Nb<sub>2</sub>FeIr<sub>3</sub> (Cmmm) | r2SCAN | density of electronic states g(E) within roughly 0.2 eV on either side of the Fermi level 0.470 states/eV per atom | spin polarisation near the Fermi level -29.31 % | polycrystalline shear modulus in the Voigt-Reuss-Hill approximation 127.3 GPa | VRH-averaged elastic modulus E 329.3 GPa | max. atomic spin moment m<sub>s</sub> 2.472 Bohr magnetons | Hill-averaged Poisson ratio 0.293
Pd<sub>4</sub>NiAuSn<sub>2</sub> (Pmmm), same cell size and shape as Pd<sub>4</sub>NiCuSn<sub>2</sub> | HSE06 | density of electronic states g(E) within roughly 0.2 eV on either side of the Fermi level 0.261 states/eV per atom